{"formula": "Ba2BiO", "sg": "#87", "xc": "DFT-PBE", "heat of formation [eV/atom]": -1.8}
{"formula": "NaLuHf2O6", "sg": "Pmc21", "xc": "r²SCAN+rVV10", "heat of formation [eV/atom]": -3.6}
{"formula": "Cs3S3Sb", "sg": "#161", "xc": "HSEsol", "heat of formation [eV/atom]": -1.1}
{"formula": "NaErS2", "sg": "R-3m", "xc": "rev-vdW-DF2", "heat of formation [eV/atom]": -2.0}
{"formula": "CrCuF8", "sg": "#2", "xc": "r²SCAN+U", "heat of formation [eV/atom]": -2.0}
{"formula": "CuNiO2", "sg": "R-3m", "xc": "DFT-r2SCAN", "heat of formation [eV/atom]": -0.9}
{"formula": "KRuF6 (potassium hexafluororuthenate(V))", "sg": "#166", "xc": "DFT-r2SCAN", "heat of formation [eV/atom]": -2.4}
{"formula": "LaRuCuGa3", "sg": "P-6m2", "xc": "DFT-r2SCAN", "heat of formation [eV/atom]": -0.4}
{"formula": "MnFeO2(OH)2", "sg": "P21", "xc": "DFT-r2SCAN", "heat of formation [eV/atom]": -1.6}
{"formula": "AlP (aluminum monophosphide)", "sg": "#39", "xc": "r²SCANh", "heat of formation [eV/atom]": -0.7, "observed": "AlP (F-43m): formation enthalpy = -39.8 kcal/mol, or -0.863 eV/atom (298 K)"}
{"formula": "V2(SO4)3 (divanadium trisulfate)", "sg": "#1", "xc": "r²SCAN+rVV10", "heat of formation [eV/atom]": -1.8}
{"formula": "elpasolite F6KRb2V", "xc": "r²SCAN+U", "heat of formation [eV/atom]": -3.2}
{"formula": "delafossite AgLuO2", "sg": "R-3m", "xc": "DFT-r2SCAN", "heat of formation [eV/atom]": -2.5}
{"formula": "BeH3S4Sc", "sg": "#1", "xc": "r²SCAN+rVV10", "heat of formation [eV/atom]": -0.9}
{"formula": "Li2BeF4", "sg": "R-3", "xc": "r²SCAN+rVV10", "heat of formation [eV/atom]": -3.4, "observed": "formation enthalpy = -2274 kJ/mol (298 K)"}
{"formula": "IrLaO6Sc", "sg": "#12", "xc": "DFT-r2SCAN", "heat of formation [eV/atom]": -2.4}
{"formula": "Pb2ZnF6", "sg": "P21/c", "xc": "DFT-HSE06", "heat of formation [eV/atom]": -2.4}
{"formula": "O7Te3", "sg": "#5", "xc": "DFT-r2SCAN", "heat of formation [eV/atom]": -0.9}
{"formula": "HgRb2", "sg": "#225", "xc": "DFT-PBE", "heat of formation [eV/atom]": -0.1}
{"formula": "SrCo2B2", "sg": "I4/mmm", "xc": "DFT-r2SCAN", "heat of formation [eV/atom]": -0.3}
{"formula": "Cl3CrK", "sg": "#14", "xc": "r²SCAN+U+rVV10", "heat of formation [eV/atom]": -1.7, "observed": "Cl3CrK (phase not stated): formation enthalpy = -203.7 kcal/mol"}
{"formula": "AlSc2Si2", "sg": "#55", "xc": "DFT-r2SCAN", "heat of formation [eV/atom]": -0.7}
{"formula": "Ir2SbAsTe2", "sg": "Pc", "xc": "DFT-r2SCAN", "heat of formation [eV/atom]": -0.5}
{"formula": "CGaHfTa", "sg": "#160", "xc": "DFT-PBEsol", "heat of formation [eV/atom]": -0.7}